zinc-blende SiGe (F-43m), Hg on Si's site, an ordered alloy, charge 0, spin 1, about C3v symmetry, nucleus: Ge with 3 Si at 2.37 Å and 1 Hg at 2.49 Å, 4.23 Å from the atom with the most spin | r²SCAN on HSE06 geometries (remark: the ground state is unsure; the isotropic part lacks core polarization) | isotropic hyperfine coupling A_iso of the ⁷³Ge nucleus 4.80 MHz | anisotropic ⁷³Ge hyperfine coupling constant b (A∥ = a + 2b) 0.52 MHz
germanium-I, substitutional cobalt dopant (Co_Ge), at the measured lattice, charge -1, spin 1, about C3v symmetry, nucleus: Ge with 4 Ge at 2.44 to 2.46 Å, 3.98 Å from the atom with the most spin, mean of 6 alike | r²SCAN on HSE06 geometries (remark: sensitive to the k-mesh; the isotropic part lacks core polarization) | isotropic hyperfine coupling A_iso of the ⁷³Ge nucleus -7.14 MHz | anisotropic ⁷³Ge hyperfine coupling constant b (A∥ = a + 2b) -0.47 MHz
rutile GeO2 (P42/mnm), Si on Ge's site next to a vacancy of O, charge +1, spin 1/2, about C2v symmetry, nucleus: Ge with 5 O at 1.83 to 1.90 Å, with the most spin, mean of 2 alike | PBEsol on HSE06 geometries (remark: this charge is never the stable one; the isotropic part lacks core polarization) | isotropic hyperfine coupling A_iso of the ⁷³Ge nucleus -206 MHz | anisotropic ⁷³Ge hyperfine coupling constant b (A∥ = a + 2b) -5.87 MHz